Crystal  Method  Remark  Result
crystalline Zr on amorphous Al2O3 with 4.5 O/nm² between them  r2SCAN  a learned potential made the glass  work function of the separated electrode 3.675 eV; work of separation W_sep without relaxation 2.820 J/m²
CaCN2(01-12) covered by Sr2SnS4(100)  r2SCAN+rVV10 with HSE06 band edges  -  hole barrier from the film into the substrate -0.54 eV; electron barrier from the substrate into the film -1.81 eV
Rh(111) bonded to MgSiN2(100)  r2SCAN+rVV10  -  interfacial distance 1.80 angstrom
β-Al0.75In0.25GaO3/β-Al0.5In0.5GaO3 on β-Al0.75In0.25GaO3(001)  a dielectric-dependent hybrid+SOC  -  electron barrier from the first layer into the second layer -0.483 eV; theoretical energy gap of the first layer 5.496 eV; theoretical energy gap of the second layer 4.816 eV